Simulation summary

r²SCAN+U+rVV10 gives cubic Rb<sub>2</sub>LiFeCl<sub>6</sub> (space group Fm-3m) a computed least direct gap of 2.15 eV.
r²SCAN+U predicts that Pb2FeTaO6 (space group R3m) has a volume of 13 Å³/atom.
DFT (r2SCAN) gives orthorhombic K<sub>3</sub>CuTe<sub>2</sub>O<sub>9</sub> (space group Cmcm) a density of 4.86 g/cm³, an energy above competing phases of 89 meV/atom, a cohesive energy of 3.68 eV/atom and a states at Fermi level of 0.30 per eV per atom.
hybrid DFT (HSE06) predicts that Cs2ThO3 (space group Cmc21) has a computed band gap of 4.1 eV.